[DFT-r2SCAN] orthorhombic HfZrTi2Se8 (C222), -0.75% (010) biaxial strain: strain energy Es = 1.779 meV/atom, ⟨σ∥⟩ (tension positive) = -1.446 GPa
[DFT-PBE] Ge5SiN8 (F-43m), +1% uniaxial strain along [001]: strain energy Es = 0.940 meV/atom, uniaxial stress (tension positive) = 2.871 GPa
[PET-OMAD-S (machine-learned potential)] tetragonal Ca2Pb3SnSb2 (P-4m2), +2.25% shear, axes [110] and [001]: strain energy Es = 0.901 meV/atom, shearing stress (τ) = 0.466 GPa
[PET-MAD-S 1.6 (machine-learned potential)] AlSb (F-43m), +3% biaxial strain in the (110) plane, other dimensions held: strain energy Es = 19.58 meV/atom, ⟨σ∥⟩ (tension positive) = 3.337 GPa
[DFT-PBE] Ni6GeSi (P4/mmm), -1% biaxial strain in the (001) plane: strain energy Es = 2.210 meV/atom, ⟨σ∥⟩ (tension positive) = -3.069 GPa
[PW91] rutile SnO2 (P4_2/mnm), -1.5% strain applied along the [100] axis: strain energy Es = 1.049 meV/atom, uniaxial stress (tension positive) = -1.629 GPa
[PBE+D3(BJ)] CdMgCl4, two-dimensional structure, biaxially strained in plane by +3.2%: strain energy Es = 10.18 meV/atom, mean normal membrane stress (tension positive) = 1.284 N/m
[SevenNet-l3i5 (machine-learned potential)] L12 Pt3In (Pm-3m), +0.8% biaxial strain in the (111) plane: strain energy Es = 1.606 meV/atom, ⟨σ∥⟩ (tension positive) = 1.880 GPa
[PET-MAD-S 1.6+D3(BJ) (machine-learned potential)] TiSi2O6 (C2), +1.6% biaxial strain in the (001) plane, other dimensions held: strain energy Es = 1.381 meV/atom, ⟨σ∥⟩ (tension positive) = 0.898 GPa
[MACE-MPA-0 (machine-learned potential)] tetragonal In3GaAl2Sb6 (P-4m2), -2% (001) biaxial strain: strain energy Es = 4.606 meV/atom, ⟨σ∥⟩ (tension positive) = -1.138 GPa
[DFT-PBEsol] orthorhombic SiGe9 (Imm2), -0.5% (100) biaxial strain: strain energy Es = 0.621 meV/atom, ⟨σ∥⟩ (tension positive) = -0.828 GPa
[PET-OMat-S (machine-learned potential)] orthorhombic W3Mo2 (Fmmm), -1% (001) biaxial strain: strain energy Es = 4.760 meV/atom, ⟨σ∥⟩ (tension positive) = -4.902 GPa